At the DFT (r2SCAN) level, a fluorine–fluorine defect pair (FO–FO) in tetragonal O4SiZr (space group I41/amd, No. 141) shows a lowest energy found relative to the nearest pair (charge +2, 3.38 Å apart) of -0.04 eV, a lowest energy found relative to the nearest pair (charge +2, 4.06 Å apart) of 0.08 eV, a lowest energy found relative to the nearest pair (charge +2, 4.16 Å apart) of -0.06 eV, a lowest energy found relative to the nearest pair (charge +2, 4.21 Å apart) of 0.15 eV, a lowest energy found relative to the nearest pair (charge +2, 4.55 Å apart) of -0.06 eV and a lowest energy found relative to the nearest pair (charge +2, 4.92 Å apart) of -0.03 eV.